{"compound": "polar orthorhombic hafnium dioxide", "space_group": "Pca21", "system": "B substitutional on Hf (B_{Hf})", "method": "HSE06", "nearest-neighbour distance dNN of B (neighbour: O), charge +3 [Å]": 1.40, "displacement of B from the lattice site in charge state +3 [Å]": 1.13, "nearest-neighbour distance dNN of B (neighbour: O), charge +2 [Å]": 1.42, "displacement of B from the lattice site in charge state +2 [Å]": 1.12, "nearest-neighbour distance dNN of B (neighbour: O), charge +1 [Å]": 1.47, "displacement of B from the lattice site in charge state +1 [Å]": 0.98}
{"compound": "ferroelectric Pca2_1 Hf0.5Zr0.5O2(111) film sandwiched between Ru(0001) electrodes under short-circuit conditions", "system": "6 cation planes thick, ordered alloy, hcp Ru strained to fit the film, abrupt single-domain model, polarization counted from cubic fluorite, polarized from bottom to top, with one added O atom in the bottom electrode, one per 45 Å², neutral cell, planes counted from the interface that the polarization points away from", "method": "r2SCAN+rVV10", "remark": "not checked against measurements", "layer-projected DOS at the Fermi energy, cation layer 1 [per eV per cation]": 0.039, "layer-projected DOS at the Fermi energy, cation layer 2 [per eV per cation]": 0.0020, "layer-projected DOS at the Fermi energy, cation layer 3 [per eV per cation]": 0.00011, "layer-projected DOS at the Fermi energy, cation layer 4 [per eV per cation]": 0.00029, "layer-projected DOS at the Fermi energy, cation layer 5 [per eV per cation]": 0.0058, "layer-projected DOS at the Fermi energy, cation layer 6 [per eV per cation]": 0.11}
{"compound": "IrO → Ir + O (gas phase)", "method": "B2GP-PLYP-D3(BJ)//ωB97X-D3(BJ)", "remark": "not checked against measurements; includes a large, rough spin-orbit shift; a ground state's spin is unsure", "energy required to break the bond at T = 0 K [eV]": 4.80}
{"compound": "reaction AlH2(iPr-amd)* → AlH2* + iPr-amd* on Al/Ni-terminated NiAl(110)", "system": "iPr-amd: N,N'-diisopropylacetamidinate", "method": "rev-vdW-DF2", "remark": "this method missed its lab check; a much lower path may exist; further bonds break past the saddle", "forward barrier Ea,fwd, referenced to the adsorbed reactant [eV]": 2.89, "transition-state level on the energy profile, with the gas-phase reactant as zero [eV]": 0.60}